Al2Ta2TiW3 (Pm) / hybrid DFT (HSE06) / atomic volume: 16.0 Å^3/atom
Nb2Mo3N5 (P-6m2) / vdW-DF3-opt1 / atomic volume: 10.3 Å^3/atom
CdSSeZn (P63mc), on the lattice of MgZnSSe / Hartree-Fock / threshold energy for strong absorption (10 per micrometer): 9.077 eV / reflectivity R(λ = 589 nm): 8.796 % / RI at 589 nm: 1.843 / extinction coefficient k at 589 nm: 0.000 / RI at 193 nm: 2.009 / extinction coefficient k at 193 nm: 0.000
Ag7Co (I4/mmm) / PBEsol+DMFT / highest long-lived on-site d-electron moment in the paramagnetic (PM) phase: 1.885 μ_B / highest instantaneous on-site magnetic moment of the d electrons: 1.959 μ_B
Ca5Ag4Al (P4/mmm) / hybrid DFT (HSE06) / atomic volume: 26.2 Å^3/atom
BaIn2Ir (Cmcm), at 2 GPa / DFT-PBEsol / electronic density of states near the Fermi level (within about 0.2 eV): 0.436 states/eV per atom
CGaMnNb (P-6m2) / DFT (r2SCAN) / net magnetic moment μ: 0.75 μB/atom
F6MoSb (P-3) / DFT (r2SCAN) (remark: not the ground state) / net magnetic moment μ: 0.38 μB/atom
Al2HgTe4 (P-42m) / hybrid DFT (HSE06) / incompressibility: 33 GPa
phosphoryl tribromide (POBr3) (Pmn21) / rev-vdW-DF2 / electron band mass: 1.09 mₑ
CaLiGa3 (I-4m2), -1.5% uniaxial strain along [100] / hybrid DFT (HSE06) / calculated energy band gap: 0.00 eV
GaN4Sb3 (P3m1) / DFT-PBEsol / calculated smallest valence-to-conduction band gap at the same k-point: 0.661 eV